Crystal, System, Functional, Maximum bond angle θ(Cl-Ti-P) [degrees]
gaseous TiCl4(PH3)⁻, "doublet, anion of: tetrachloro(phosphine)titanium", ωB97X-D3(BJ), 175